DFT results

compound	space group	theory	remark	result
monoclinic NiTi	Cc	r2SCAN	the magnetic order is undecided	largest atomic magnetic moment 0.57 μB; net magnetization 0.00 T; absolute value of the spin polarization at EF 0.00 %; energy change from FM to the most stable non-FM ordering -2 meV per magnetic atom
rhombohedral Mn7Nb4Zr2	R-3m	r2SCAN	-	largest atomic magnetic moment 3.28 μB; net magnetization 0.00 T; absolute value of the spin polarization at EF 0.00 %